Crystal & Space group & System & Functional & Remark & Theoretical electronic band gap [eV] & observed \\
\hline
monoclinic Sr$_3$MoO$_6$ & C2/m & at 5 GPa & GW (G₀W₀@r²SCAN) & - & 3.95 & - \\
rhombohedral In$_3$Al$_2$P$_3$As$_2$ & R3m & (0001) biaxial strain, ε = -3.6% & GGA-PBEsol & - & 0.45 & - \\
orthorhombic In$_2$Ga$_2$AlSb$_5$ & C222$_1$ & +1% biaxial strain in (001), no Poisson relaxation & SCAN0 & - & 1.02 & - \\
rhombohedral HgZn$_3$STe$_3$ & R3m & (0001) biaxial strain, ε = +0.75% & HSE & - & 0.59 & - \\
Sn2H2Cl4 & P21/c & at 1.5 GPa & DD-RSH-CAM & - & 5.42 & - \\
tetragonal ZnY$_2$SnN$_4$ & I$\bar{4}$2m & - & HSE & - & 1.79 & - \\
Ca4Te3S & Pm-3m & on the lattice of Sr4Te3S & r²SCAN & - & 2.42 & - \\
monoclinic Pb$_3$Sb$_2$O$_8$ & C2/m & (001) biaxial strain, ε = +1.5% & HSE & - & 2.98 & - \\
LiHf2Cl6 & P-31m & at 1.5 GPa & HISS & - & 0.00 & - \\
C2H8IN & C2/m & - & optB88-vdW & - & 4.55 & - \\
monoclinic K$_4$NaLiB$_2$P$_4$ & Cm & - & evGW0@r²SCAN & - & 3.31 & - \\
orthorhombic BaSe$_2$Mo$_2$O$_{11}$ & Cmc2$_1$ & (010) biaxial strain, ε = +2.25% & WC & - & 2.43 & - \\
monoclinic In$_2$B$_2$PAs$_3$ & Cm & - & LDA & - & 0.00 & - \\
hexagonal NbCo$_2$ & P6$_3$/mmc & [0001] axis strained uniaxially by -0.5% & HSE & - & 0.00 & unstrained NbCo2 (MgCu2 type, Fd-3m): band gap 0 eV (a metal, no gap) \\
tetragonal Co$_2$ZrSi$_2$ & I4/mmm & +3% biaxial strain in (100), no Poisson relaxation & HSE & - & 0.00 & - \\
rhombohedral Ag$_5$PdAl$_9$ & R3 & (10$\bar{1}$0) biaxial strain, ε = +2.4% & HSE & - & 0.00 & - \\
cubic SrPbGe$_2$O$_6$ & Fm$\bar{3}$m & [111] axis strained uniaxially by -1.5% & SCAN0 & - & 2.44 & - \\
orthorhombic IrGe & Pnma & - & r²SCAN+SOC & - & 0.00 & band gap 0 eV (B13, MnP type, a metal, no gap) \\
orthorhombic MgAg$_2$GeTe$_4$ & Ama2 & - & AM05 & doubtful: the gap is so narrow that the bands may be crossed or inverted & 0.07 & - \\
hexagonal TiCu$_2$Al & P6$_3$/mmc & (0001) biaxial strain, ε = +1.5% & HSE & - & 0.00 & - \\
NiAs-type titanium monotelluride & - & at 4.5 GPa & PBEsol+DMFT & - & 0.00 & - \\
Ca4GeTe2S3 & C2 & - & GLLB-SC & - & 3.38 & - \\
PbGeBr4 & C2 & - & DD-r²SCANH & - & 3.82 & - \\
V6Cr2Mo3In & Immm & at 12 GPa & HSE & - & 0.00 & - \\